formula  case  method  remark  adiabatic electron affinity (EA_a) [eV]
gaseous CrO2(OtBu)  name: (tert-butoxo)dioxochromium  ωB97M-V//ωB97X-D3(BJ)  not checked against measurements  2.71
gaseous Mo(EtCp)(CO)2  name: dicarbonyl(ethylcyclopentadienyl)molybdenum  B2GP-PLYP-D3(BJ)//ωB97X-D3(BJ)  this method's mean absolute error is over its lab check's limit  1.86
gaseous SiMe2(hfac)  name: (hexafluoroacetylacetonato)dimethylsilicon  ωB97M-V//ωB97X-D3(BJ)  not checked against measurements  1.69
gaseous HfH4  name: hafnium tetrahydride  r2SCAN-D4//ωB97X-D3(BJ)  -  0.58